Computed values

With MACE-MPA-0 (machine-learned potential), we obtain for rhombohedral Al4B3P3As4 (R3m, #160) (+0.75% strain applied along the [0001] axis) an energy relative to the unstrained cell of 0.410 meV/atom and a uniaxial stress, positive in tension of 0.933 GPa.
With SevenNet-l3i5 (machine-learned potential), we obtain for tetragonal AuV (P4/mmm, #123) (+3% strain applied along the [001] axis) an energy relative to the unstrained cell of 3.336 meV/atom and a uniaxial stress, positive in tension of 2.475 GPa.
Calculations on hexagonal boron nitride (+1% strain applied along the [1-100] axis) with r²SCAN+rVV10 yield an energy relative to the unstrained cell of 2.300 meV/atom and a uniaxial stress, positive in tension of 8.666 GPa.
With PET-MAD-S 1.6 (machine-learned potential), we obtain for rhombohedral CdPb3Se2Te2 (R-3m, #166) ((11-20) in-plane biaxial strain of +1.5%) an energy relative to the unstrained cell of 2.369 meV/atom and a mean in-plane stress, positive in tension of 0.814 GPa.
Calculations on monoclinic Mo3HfN4 (C2/m, #12) (uniaxially strained by -3% along [001], zero transverse strain) with PET-OMAD-S (machine-learned potential) yield an energy relative to the unstrained cell of 14.95 meV/atom and a uniaxial stress, positive in tension of -16.05 GPa.
With PET-MAD-S 1.6 (machine-learned potential), we obtain for monoclinic In6S7 (hexaindium heptasulfide) (P2_1/m, #11) (uniaxially strained by +1.6% along [010], zero transverse strain) an energy relative to the unstrained cell of 1.721 meV/atom and a uniaxial stress, positive in tension of 1.440 GPa.
Calculations on orthorhombic cadmium metatitanate (Pnma, #62) (+0.8% strain applied along the [001] axis) with PET-OMAD-S (machine-learned potential) yield an energy relative to the unstrained cell of 0.507 meV/atom and a uniaxial stress, positive in tension of 1.855 GPa.
With PET-OMat-S+D3(BJ) (machine-learned potential), we obtain for tetragonal CuAs2O4 (copper(II) metaarsenite) (P4_2/mbc, #135) ((110) in-plane biaxial strain of +0.75%) an energy relative to the unstrained cell of 0.513 meV/atom and a mean in-plane stress, positive in tension of 0.711 GPa.
With EAM (force field), we obtain for PdAu (R-3m) (+1.5% biaxial strain in the (11-20) plane) an energy relative to the unstrained cell of 4.329 meV/atom and a mean in-plane stress, positive in tension of 2.931 GPa.
Calculations on orthorhombic In2AlPdRh2Zr3 (Amm2, #38) ((001) in-plane biaxial strain of -2%) with PET-OMAD-S (machine-learned potential) yield an energy relative to the unstrained cell of 7.917 meV/atom and a mean in-plane stress, positive in tension of -3.603 GPa.
Calculations on monoclinic Co2WMnTi8 (C2/m, #12) (+4.5% [100]/[010] shear strain) with SevenNet-l3i5 (machine-learned potential) yield an energy relative to the unstrained cell of 4.110 meV/atom and a shear stress of 1.966 GPa.
With r²SCAN+D3(BJ), we obtain for rhombohedral C5N4 (R3c, #161) (+2.25% [1-100]/[11-20] shear strain) an energy relative to the unstrained cell of 0.229 meV/atom and a shear stress of 0.225 GPa.
Calculations on Ba5Ga5Sn (P-6m2) (+1.2% biaxial strain in the (0001) plane) with PET-OMat-S (machine-learned potential) yield an energy relative to the unstrained cell of 1.656 meV/atom and a mean in-plane stress, positive in tension of 0.646 GPa.
Calculations on orthorhombic Mg2Si (dimagnesium silicide) (Pnma, #62) (+0.8% strain applied along the [001] axis) with PET-OMat-S (machine-learned potential) yield an energy relative to the unstrained cell of 0.412 meV/atom and a uniaxial stress, positive in tension of 0.814 GPa.
With PET-OMAD-S (machine-learned potential), we obtain for rhombohedral AlGa2B2P5 (R3m, #160) (+1% strain applied along the [0001] axis) an energy relative to the unstrained cell of 1.122 meV/atom and a uniaxial stress, positive in tension of 2.130 GPa.
With PET-MAD-S 1.6 (machine-learned potential), we obtain for TiNbZn4 (F-43m) (-4.5% biaxial strain in the (001) plane, other dimensions held) an energy relative to the unstrained cell of 66.02 meV/atom and a mean in-plane stress, positive in tension of -17.91 GPa.